| crystal | symmetry | system | functional | surface energy [J/m²] |
|---|---|---|---|---|
| Sc2RuZn3 | R-3m, no. 166 | (11-23) face | r2SCAN meta-GGA | 1.55 |